{"compound": "GaAlO3(0001) slab", "space_group": "R-3", "system": "4.5 Å thick", "method": "DFT-LDA", "valence band maximum below the vacuum level [eV]": 6.28}
{"compound": "Li2HfO3", "space_group": "C2/c", "system": "(010) surface, 4.5 Å film", "method": "GGA-PBEsol", "valence band maximum below the vacuum level [eV]": 4.85}
{"compound": "Ge2TeSe", "space_group": "Pmc21", "system": "2D form, 1L", "method": "rev-vdW-DF2", "valence band maximum below the vacuum level [eV]": 4.50}
{"compound": "rutile HfO2(100) slab", "system": "12.1 Å thick", "method": "GGA-PBE", "valence band maximum below the vacuum level [eV]": 7.71}
{"compound": "rock-salt CsCl", "space_group": "Fm-3m", "system": "(001) surface, 10.3 Å film", "method": "vdW-DF-C09", "valence band maximum below the vacuum level [eV]": 5.53, "expt.": "CsCl (Pm-3m): ionisation energy = 7.71 eV (photoelectric threshold)"}
{"compound": "rock salt PbS(001) slab", "system": "11.8 Å thick", "method": "GGA-PBE", "valence band maximum below the vacuum level [eV]": 4.48, "expt.": "PbS (Fm-3m): ionisation energy = 5 eV (photoemission threshold)"}
{"compound": "NbNO", "space_group": "I41md", "system": "(110) surface, 4.2 Å film", "method": "HSE06@PBE", "valence band maximum below the vacuum level [eV]": 6.46}
{"compound": "delta-GaSe", "space_group": "P63mc", "system": "sheet, 1 layer", "method": "r²SCAN+D3(BJ)", "valence band maximum below the vacuum level [eV]": 6.06, "expt.": "GaSe (phase not stated): ionisation energy = 5.4 eV"}
{"compound": "diamond cubic Sn(111) slab", "system": "H-terminated 11.5 Å slab", "method": "r²SCAN+SOC", "valence band maximum below the vacuum level [eV]": 4.64}
{"compound": "SnS(010) slab", "space_group": "Pnma", "system": "6.0 Å thick", "method": "PBE0@PBE", "valence band maximum below the vacuum level [eV]": 5.52, "expt.": "SnS (Pnma): ionisation energy = 4.71 eV (single crystal, 300 K, XPS)"}
{"compound": "SnGeSeTe", "space_group": "Pm", "system": "2D form, 2-layer slab", "method": "GGA-PBE", "remark": "doubtful", "valence band maximum below the vacuum level [eV]": 4.77}
{"compound": "NaLuO2(001) slab", "space_group": "I41/amd", "system": "10.1 Å thick", "method": "WC", "valence band maximum below the vacuum level [eV]": 4.37}
{"compound": "Al3NP2(11-20) slab", "space_group": "P3m1", "system": "3.6 Å thick", "method": "GGA-PBEsol", "valence band maximum below the vacuum level [eV]": 5.70}
{"compound": "Li4GeSiS6(010) slab", "space_group": "Cm", "system": "5.9 Å thick", "method": "HSEsol", "valence band maximum below the vacuum level [eV]": 6.53}
{"compound": "CdZnSeTe(11-20) slab", "space_group": "R3m", "system": "8.8 Å thick", "method": "HSE06@PBE", "valence band maximum below the vacuum level [eV]": 6.01}
{"compound": "NiO2", "system": "point defect V(Ni)⁰ in a sheet, with -1.5% equibiaxial in-plane strain applied to a 36-atom cell", "method": "PBEsol+U", "valence band maximum below the vacuum level [eV]": 8.13}
{"compound": "ScZnAlO4(11-20) slab", "space_group": "R3m", "system": "8.0 Å thick", "method": "GGA-PBEsol", "valence band maximum below the vacuum level [eV]": 5.89}
{"compound": "Sn2GeSeTe2", "space_group": "P3m1", "system": "(11-20) surface, 6.5 Å film", "method": "HSE06@PBE", "valence band maximum below the vacuum level [eV]": 4.92}
{"compound": "wurtzite AlP(10-10) slab", "system": "6.7 Å thick", "method": "r²SCAN", "valence band maximum below the vacuum level [eV]": 6.01}
{"compound": "Y2Pt2BiSb(11-20) slab", "space_group": "R3m", "system": "4.7 Å thick", "method": "GGA-PBE", "valence band maximum below the vacuum level [eV]": 3.48}
{"compound": "zinc blende GaAs(110) slab", "system": "10.0 Å thick", "method": "HSE03", "valence band maximum below the vacuum level [eV]": 5.23, "expt.": "ionisation energy = 5.4 eV (single crystal, (110) face, cleaved surface, photoelectric yield spectra)"}
{"compound": "Hf2ZrSe6", "system": "2D form", "method": "GGA-PBEsol", "valence band maximum below the vacuum level [eV]": 5.48}
{"compound": "monoclinic NaN3(100) slab", "system": "14.8 Å thick", "method": "optB86b-vdW", "valence band maximum below the vacuum level [eV]": 5.65}
{"compound": "SnF4", "space_group": "I4/mmm", "system": "sheet, 2 layers", "method": "DFT-LDA", "valence band maximum below the vacuum level [eV]": 10.97}